Task: estimate the HSE result for InPd2O4 in I41/a, No. 88.
Answer: calculated bandgap energy 0.00 eV